Computed values

Compound  Space group  Case  Functional  Remark  Result
amorphous InGaZnO4 with a low mass density of 5.24 g cm⁻³  -  In atom (neighbours O at 2.10, 2.21, 2.27, 2.27, 2.27 and 2.43 Å; H at 2.31 Å; nearest metal Zn at 3.01 Å; 2.31 Å from the defect) at an O vacancy holding one H (charge 0; as H on metal; the missing O was bonded to 2 In and 1 Zn; nearest metals In at 1.8 Å, In at 1.9 Å, Zn at 2.2 Å, Zn at 2.5 Å and In at 3.5 Å)  HSE06 on r2SCAN geometries  a learned potential made the glass; this form is never the stable one in HSE06  integrated s spin density within the atom's PAW sphere 0.006 electrons; p-orbital spin population in the atom's PAW sphere 0.003 electrons; local d spin magnetization in the PAW sphere 0.001 electrons
a-Si2N2O with NH2, OH and NH surface densities of 1.7, 3.4 and 3.4 nm⁻²  -  reaction NH2* + aniline → NHPh* + NH3, 1.18 nm² cell  r2SCAN+rVV10  its edge-sharing tetrahedra may be unusually reactive; one patch of a glass that a learned potential made; the slab has a lower form  product-state length of the newly formed Si–N bond 1.72 Å
gaseous Hf(SH)2  -  name: bis(sulfanyl)hafnium  ωB97M-V without VV10//ωB97X-D3(BJ)  not checked against measurements  isotropic static electronic polarizability 15.8 Å^3
atomic P adsorbed on Si-terminated tetragonal WSi2(112)  -  -  r2SCAN+rVV10//rev-vdW-DF2  the same calculation in rev-vdW-DF2 missed its lab check; the surface itself rearranges  formation energy relative to PH3(g) and H2(g) -1.19 eV
4-layer stack of H-MoTe2 in AbA BcB AbA BaB stacking  -  sites lettered from the bottom, anions in capitals  optB86b-vdW  not checked against measurements  theoretical band gap 0.85 eV
polar o-HfO2 with 3.12% of the cations replaced by Mg and 1.56% of the O sites left vacant as compensation  -  (001) film at -2% biaxial strain, one quasi-random Hf31MgO63 cell, lowest unconstrained path found for polarization reversal in 32 formula units  HSE06 on r2SCAN+rVV10 geometries  -  theoretical band gap (at the transition state) 5.62 eV
O-covered Mo(110) (0.50 ML, threefold sites, 2×1)  -  surface Mo atom (bonded to H, O and 10 Mo, and to S of the adsorbate; 1.1 Å below the adsorbate-free surface's top heavy atom) beside reacted EtSH (split into C2H5S (on Mo) and H (on Mo)), coverage 0.89 per nm²  RPBE ΔSCF on r2SCAN+rVV10 geometries  its lab check passed, but had no case like this; other products may be lower  Mo 3d5/2 binding energy (referenced to the Fermi level, calibrated to one measured line) 228.10 eV; ΔBE(Mo 3d5/2) vs. the substrate peak 0.21 eV
amorphous Hf2Si2O5N2  -  reaction Si-N + H2O → Si-OH + H-N of one molecule with one Si-N bond, lowest found in a search over such bonds  rev-vdW-DF2 on r2SCAN+rVV10 geometries  barely checked against measurements; a learned potential made the glass; probably about 0.2 eV too low, to judge by coupled cluster on molecules; the search is unsure in glasses with a metal  E(TS) − E(free molecule) − E(empty glass) -0.12 eV
bare Si(100) slab with buckled Si–Si dimers in p(2×2) periodicity  -  reaction PH2(tBu) → PH(tBu)* + H* (PH2(tBu) = (tert-butyl)phosphine), 1.18 nm² cell, gas at 10 Pa  transition-state theory on rev-vdW-DF2//r2SCAN+rVV10  this method missed its lab check on sticking probabilities; a by-product's leaving isn't counted; a lower path may exist; the product can fall back, so it assumes a further step that takes 1 s  log10 of net reaction events per site per second at 150 °C, disregarding competing reactions 4.2; log10 of net reaction events per site per second at 250 °C, disregarding competing reactions 3.6; log10 of net reaction events per site per second at 350 °C, disregarding competing reactions 2.1; log10 of net reaction events per site per second at 450 °C, disregarding competing reactions 0.1
Pt2Ga  Pmma  r2SCAN structure, axes b < c < a  LAK + Boltzmann transport with a constant relaxation time  the same calculation in r2SCAN missed its lab check on Hall coefficients for a constant mean free path  ordinary Hall coefficient for B ∥ a and ωcτ ≪ 1 at 295 K (RH < 0 for electrons) -26.1 ×10⁻¹⁰ m³/C; low-field ordinary Hall constant at 295 K for a field applied along the b direction (positive if hole-like) -29.0 ×10⁻¹⁰ m³/C; ordinary Hall coefficient R0 in the low-field limit (T = 295 K, H ∥ c, negative for electrons) 2.53 ×10⁻¹⁰ m³/C; orientationally averaged weak-field ordinary Hall coefficient at 295 K -17.5 ×10⁻¹⁰ m³/C
TaI2(a) + H(a) → TaI(a) + HI(a) on TaSi2(10-12) (Si-terminated)  -  -  optB88-vdW//rev-vdW-DF2  the same calculation in rev-vdW-DF2 missed its lab check; the surface itself rearranges  activation energy relative to the separately adsorbed reactants 1.57 eV
intermetallic RuAl  Pm-3m, #221  vacancy-assisted Pt migration, on Ru's site, paired with a vacancy of Ru, rich limits set by the pure elements or spontaneous vacancies, ignoring other compounds  optB86b-vdW on r2SCAN geometries  the same calculation in r2SCAN missed its lab check; diffusion in real samples may be far faster  diffusion activation energy at the equilibrium vacancy concentration under Ru-rich conditions 3.88 eV; diffusion activation energy at the equilibrium vacancy concentration under Al-rich conditions 2.62 eV
HfO2 in the tetragonal P42/nmc phase with 6.25% titanium substitution on the cation sublattice  -  clamped to the polar phase's (001) plane at -1% biaxial strain, in its own lowest orientation, one quasi-random Hf30Ti2O64 cell  r2SCAN+rVV10  the tetragonal cell is distorted, and is tetragonal only on average  V/N_cation 32.67 Å^3; half the trace of the in-plane stress tensor (tensile positive) -5.0 GPa
the gas-phase reaction GaCpMe2 → GaCpMe + Me  -  -  ωB97M-V//PBE0-D3(BJ)  not checked against measurements  DH_298 (bond dissociation enthalpy) 306.4 kJ mol⁻¹; reaction Gibbs energy, ΔrG, at T = 298 K and p = 1 bar 257 kJ mol⁻¹; reaction Gibbs energy, ΔrG, at T = 500 K and p = 1 bar 223 kJ mol⁻¹; reaction Gibbs energy, ΔrG, at T = 700 K and p = 1 bar 190 kJ mol⁻¹
gaseous Fe(CO)2(N2)  -  name: dicarbonyl(dinitrogen)iron  ωB97M-V//ωB97X-D3(BJ)  not checked against measurements; a ground state's spin is unsure  adiabatic IE 6.29 eV
amorphous Si3N4 with 4.3 F and 4.3 NH per nm²  -  etch step (*N)2SiF2 + HF(g) + H2O(g) → (*N)SiF3 + *NH + H2O(g) (HF breaking the Si-N back bond, with H2O as the proton's relay; once the site has reacted with 1 HF), at the Si that starts bonded to F at 1.58, F at 1.58, N at 1.72 and N at 1.74 Å, whose 1.72 Å bond breaks, 1.16 nm² cell  HSE06-D3(BJ)//r2SCAN+rVV10  r2SCAN+rVV10 missed its lab check on barriers; its edge-sharing tetrahedra may be unusually reactive; one patch of a glass that a learned potential made; one site of one small amorphous model; the saddle covers only part of the step; the surface is metastable, as it has a lower form  intrinsic activation barrier (referenced to the adsorbed reactants) 1.29 eV; ETS (relative to separated reactants) 0.19 eV; E(TS) − E(adsorbed products) 1.57 eV